β-CsBiS₂ / r2SCAN+rVV10 and r2SCAN / average LO phonon energy 22 meV
LaGeS3 in P21/c / r²SCAN / average LO phonon energy 29 meV
NaLi₂Sb in Fm-3m, No. 225 / r²SCAN / average LO phonon energy 27 meV
BaSrMgAsP in Cmc2₁, No. 36 / r2SCAN+rVV10 and r2SCAN / average LO phonon energy 28 meV
K2SmP2S7 in C2 / r2SCAN+rVV10 and r2SCAN / average LO phonon energy 23 meV
BaGa₄Sb₂O₁₂ in I4/m, No. 87 / r²SCAN / average LO phonon energy 56 meV
Ca3AsN in Pnma / r²SCAN / average LO phonon energy 39 meV
MgP₂ in Pna2₁, No. 33 / r²SCAN / average LO phonon energy 40 meV
MgIn2O4 in Imma / r²SCAN / average LO phonon energy 68 meV
Ge₂SiSe₄ in P2₁/c, No. 14 / r2SCAN+rVV10 and r2SCAN / average LO phonon energy 19 meV
lithium thiophosphate in Pmn2₁, No. 31 / r²SCAN / average LO phonon energy 55 meV
β-vanadium pentoxide / r2SCAN+rVV10 and r2SCAN / average LO phonon energy 80 meV
MgB4 in Pnma / r²SCAN / average LO phonon energy 34 meV
SrLaAsS in R3m / r2SCAN+rVV10 and r2SCAN / average LO phonon energy 30 meV
platinum pyrophosphate in P-1, No. 2 / r²SCAN / average LO phonon energy 98 meV
Sr2Ca2As2O in I4/mmm / r2SCAN+rVV10 and r2SCAN / average LO phonon energy 31 meV
HfZr₂Ni₄Bi₄ in I-42m, No. 121 / r²SCAN / average LO phonon energy 28 meV
bismuth oxide in P2₁/c, No. 14 / r²SCAN / average LO phonon energy 45 meV
AgMgGaSe₃ in Cm, No. 8 / r2SCAN+rVV10 and r2SCAN / average LO phonon energy 31 meV
Zn7P10 in Fdd2 / r²SCAN / average LO phonon energy 20 meV
GeP₂Se₆ in R3, No. 146 / r2SCAN+rVV10 and r2SCAN / average LO phonon energy 22 meV
Cd₂GeAs₄ in Pnma, No. 62 / r²SCAN / average LO phonon energy 16 meV
BaTm2ZnO5 in Pnma / r²SCAN / average LO phonon energy 61 meV
TiCoBi in F-43m, No. 216 / r²SCAN / average LO phonon energy 37 meV
YBiO₂S in P3m1, No. 156 / r²SCAN / average LO phonon energy 51 meV
SrCuScTe2Se in Cmcm / r2SCAN+rVV10 and r2SCAN / average LO phonon energy 25 meV
BaAgP in P63/mmc / r2SCAN+rVV10 and r2SCAN / average LO phonon energy 26 meV
Ba2Bi2O5 in P21/c / r²SCAN / average LO phonon energy 42 meV
La₄As₂O₄S₅ in P1, No. 1 / r²SCAN / average LO phonon energy 39 meV
RuPSe in P2₁/c, No. 14 / r²SCAN / average LO phonon energy 44 meV
orthorhombic antimony trisulfide / r2SCAN+rVV10 and r2SCAN / average LO phonon energy 25 meV
ErCuW2O8 in P-1 / r²SCAN / average LO phonon energy 48 meV